[r2SCAN meta-GGA] LaNiCuAs2 (I-4m2): shortest Cu–As distance = 2.39 angstrom, shortest Ni–As distance = 2.39 angstrom, shortest La–As distance = 3.23 angstrom
[r²SCAN+rVV10 shifted to the HSE06 gap] RbFeS2 (C2/c): RI (long-wavelength limit) = 2.22, high-frequency relative permittivity = 4.94, refractive index n (λ = 589 nm) = 2.43, zero-frequency electronic birefringence Δn(0) = 0.295, birefringence at 589 nm = 0.401, threshold energy for direct absorption of 1 per micrometer = 2.68 eV
[r2SCAN meta-GGA] Sr2Cu3ZnAs4 (P-4m2): ε_2^inter(3 eV) = 15, ε_2^inter(5 eV) = 8.7
[r2SCAN meta-GGA] In3AlF6 (Fmmm): 5s orbital population per In atom (occupied states) = 1.7, VBM-referenced center of mass of the occupied In 5s partial DOS = -2.08 eV, 5p orbital population per In atom (occupied states) = 0.6, VBM-referenced center of mass of the occupied In 5p partial DOS = -4.03 eV, 3p orbital population per Al atom (occupied states) = 0.5, VBM-referenced center of mass of the occupied Al 3p partial DOS = -5.68 eV
[r2SCAN meta-GGA] LaMgPt2Si2 (P-3m1) (remark: metallic, and in good metals electrons carry most of the heat): bulk-to-shear modulus ratio = 2.44, longitudinal wave speed c_L = 4.66 km/s, transverse wave speed c_T = 2.40 km/s, average speed of sound = 2.68 km/s, characteristic Debye temperature Θ = 301 K, κ_min = 0.74 W/m-K
[r2SCAN meta-GGA] La2IrZn (Amm2): average Bader charge of La = 1.28 e, average Bader charge of Ir = -1.85 e, average Bader charge of Zn = -0.71 e
[r²SCAN+rVV10] Fr2P3 (Fmmm): average Bader volume of Fr = 44.1 Å³, average Bader volume of P = 30.6 Å³
[r²SCAN shifted to the HSE06 gap] Ca4ZrTi3Ge4O20 (P-1): RI (long-wavelength limit) = 1.95, high-frequency relative permittivity = 3.79, refractive index n (λ = 589 nm) = 1.99, zero-frequency electronic birefringence Δn(0) = 0.136, birefringence at 589 nm = 0.157, ν_d = 30